With DFT-r2SCAN, we obtain for MnCu$_{6}$Ga$_{2}$ (space group #12) a distance between nearest copper atoms of 2.41 Å, a nearest-neighbour bond length d(Cu–Ga) of 2.47 Å and a nearest-neighbour bond length d(Mn–Cu) of 2.58 Å. With DFT-r2SCAN, we obtain for La2FeIr4P3 (space group P-4m2) a per-atom electron population of the occupied Ir(5d) states of 7.9, a centre of gravity of the occupied Ir 5d states with respect to the Fermi energy of -3.66 eV, a per-atom electron population of the occupied P(3p) states of 3.5 and a centre of gravity of the occupied P 3p states with respect to the Fermi energy of -5.32 eV. Calculations on WMoNi6 (space group Pmm2) with DFT-r2SCAN yield a ΔE$_{f}$ of -0.1 eV/atom. Calculations on Hf$_{4}$NiRh (space group #97) with DFT-r2SCAN yield a bare intraband plasma frequency ħω_p of 2.67 eV, an unscreened plasma energy (minimum over polarisation directions) of 2.58 eV, a lowest plasmon energy of 16.13 eV, a plasmonic quality factor −ε$_{1}$/ε$_{2}$ at 633 nm of 0.23, a solar absorptance of an opaque sample of 37 % and a visible light transmittance of a 10 nm film of 23 %. Calculations on LaPt$_{4}$In (space group #216) with DFT-r2SCAN yield a theoretical E$_{gap}$ with SO coupling of 0.00 eV. Calculations on RbKAl$_{2}$Br$_{8}$ (space group #148) with r2SCAN+rVV10 shifted to the HSE06 gap yield a n$_{o}$(589 nm) of 1.74 and a real part of the refractive index for E ∥ c at 589 nm of 1.73. Calculations on Zr4CoAl (space group P4/mcc) with DFT-r2SCAN yield a ħω_p of 2.15 eV, a Fermi velocity v$_{F}$ (rms) of 1.84 ×10⁵ m/s, a figure of merit ρ$_{0λ}$ of 22.0 ×10⁻¹⁶ Ω m², a smallest principal plasma frequency of 2.03 eV, a maximum Drude plasma frequency of 2.36 eV and a product of bulk resistivity and mean free path (ρ$_{0λ}$) along the optimal axis of 18.9 ×10⁻¹⁶ Ω m². With DFT-r2SCAN, we obtain for AgGaSiO$_{4}$ (space group #82) a volume of 14 Å³ per atom. With DFT-r2SCAN, we obtain for Cu$_{2}$ZnGeSe$_{2}$S$_{2}$ (space group #31) an E(VB) − E(VB−1) of 0.13 eV. Calculations on Ca$_{4}$Ga$_{3}$Ge (space group #25) with DFT-r2SCAN yield a volume of 26 Å³ per atom. Calculations on BaSn$_{2}$S$_{3}$ (space group #15) with r2SCAN+rVV10 yield a nearest-neighbour bond length d(Sn–S) of 2.55 Å and a nearest-neighbour bond length d(Ba–S) of 3.09 Å. Calculations on BaHoAuTe$_{3}$ (space group #63) with r2SCAN+rVV10 yield an electron band mass of 0.67 mₑ. Calculations on Hg$_{2}$Tl$_{2}$Te (space group #166) with DFT-HSE06 yield a theoretical band gap of 0.0 eV. Calculations on YCuP$_{2}$ (space group #129) with DFT-r2SCAN yield a DOS(E$_{F}$) of 0.22 per eV per atom. With DFT-r2SCAN, we obtain for Fe$_{3}$Co (space group #65) an average QTAIM charge of Fe of 0.09 e and an average QTAIM charge of Co of -0.26 e. With r2SCAN+rVV10 shifted to the HSE06 gap, we obtain for Cs$_{2}$TiSe$_{3}$ (space group #63) an index of refraction for a-polarized light (589 nm) of 2.40, a real part of the refractive index for E ∥ b at 589 nm of 2.53 and a real part of the refractive index for E ∥ c at 589 nm of 1.90. With DFT-r2SCAN, we obtain for ZnAl (space group #166) a per-atom electron population of the occupied Zn(3d) states of 9.9, a centre of gravity of the occupied Zn 3d states with respect to the Fermi energy of -8.00 eV, a per-atom electron population of the occupied Al(3p) states of 2.6 and a centre of gravity of the occupied Al 3p states with respect to the Fermi energy of -4.59 eV. With r2SCAN shifted to the HSE06 gap, we obtain for Sr$_{3}$CuTa$_{2}$O$_{9}$ (space group #12) a principal index of refraction at λ = 589 nm with vibration direction 25° from c of 1.96, a real part of the refractive index for E ∥ b at 589 nm of 1.96 and a refractive index at 589 nm in a direction 27° from the a axis of 1.98. Calculations on ordered YTe0.25Se0.25S0.5 (space group P2/m) with DFT-r2SCAN yield a bulk modulus B of 82 GPa. Calculations on PdRhTiSe$_{4}$ (space group #8) with DFT-r2SCAN yield a C$_{11}$ of 112 GPa, a C$_{12}$ of 50.9 GPa, a C$_{13}$ of 66.4 GPa, a C$_{22}$ of 140 GPa, a C$_{23}$ of 69.0 GPa and a C$_{33}$ of 136 GPa. Calculations on Sr2CaF7 (space group C2/m) with r2SCAN shifted to the HSE06 gap yield a theoretical offset of the absorption onset above the band gap of 0.04 eV, a photon energy hν at the 10 per micron onset of direct absorption of 1.61 eV, a direct absorption coefficient at 589 nm of 4.0 per μm and an ideal PCE at 0.5 μm absorber thickness (direct transitions only) of 29.6 %. Calculations on Cu$_{2}$AsTe$_{4}$ (space group #111) with r2SCAN+rVV10 yield a DOS(E$_{F}$) of 0.57 per eV per atom. With DFT-r2SCAN, we obtain for Fe$_{5}$Co$_{4}$Ge (space group #12) a ħω_p of 4.83 eV, a Fermi velocity v$_{F}$ (rms) of 5.77 ×10⁵ m/s, a figure of merit ρ$_{0λ}$ of 14.9 ×10⁻¹⁶ Ω m², a smallest principal plasma frequency of 4.58 eV, a maximum Drude plasma frequency of 5.01 eV and a product of bulk resistivity and mean free path (ρ$_{0λ}$) along the optimal axis of 13.5 ×10⁻¹⁶ Ω m². With DFT-r2SCAN, we obtain for LaCe2GeN5 (space group I4/mcm) a theoretical band gap of 1.0 eV. With DFT-r2SCAN, we obtain for ScMgCu$_{10}$ (space group #47) a resistivity–mean free path product along the worst axis of 13.9 ×10⁻¹⁶ Ω m². Calculations on Sc$_{4}$CoRh$_{2}$Zn (space group #166) with DFT-r2SCAN yield a C$_{11}$ of 184 GPa, a C$_{12}$ of 84.0 GPa, a C$_{13}$ of 80.6 GPa, a C$_{33}$ of 187 GPa, a C$_{44}$ of 50.9 GPa and a C$_{14}$ of -1.8 GPa. Calculations on V3Ga4 (space group P4/nmm) with DFT-r2SCAN yield a volume of 15 Å³ per atom. With DFT-r2SCAN, we obtain for InGeF$_{5}$ (space group #71) a per-atom electron population of the occupied In(5s) states of 0.4, a centroid of the occupied In 5s PDOS (E$_{VBM}$ = 0) of -6.31 eV, a per-atom electron population of the occupied In(5p) states of 0.5, a centroid of the occupied In 5p PDOS (E$_{VBM}$ = 0) of -4.54 eV, a per-atom electron population of the occupied Ge(4s) states of 1.9 and a centroid of the occupied Ge 4s PDOS (E$_{VBM}$ = 0) of -4.43 eV. Calculations on BaMnO$_{2}$I (space group #63) with r2SCAN+U+rVV10 yield a Mn spin moment magnitude (with SOC) of 3.23 μ_B. Calculations on Sc$_{2}$Ni$_{3}$Ru (space group #166) with DFT-r2SCAN yield a volume-normalised absorption cross-section of a small spherical particle in water over 400–700 nm of 14 μm²/μm³ and a volume-normalised absorption cross-section of a small spherical particle in water over 700–1350 nm of 3.6 μm²/μm³. With DFT-r2SCAN, we obtain for MoPt$_{12}$Zn$_{3}$ (space group #123) a DOS(E$_{F}$) of 0.81 per eV per atom. With DFT-r2SCAN, we obtain for MnCrN$_{2}$ (space group #122) a Mn 3d projected DOS at the Fermi level (states/eV per Mn atom) of 0.12, a Cr 3d projected DOS at the Fermi level (states/eV per Cr atom) of 0.24 and a N 2p projected DOS at the Fermi level (states/eV per N atom) of 0.074.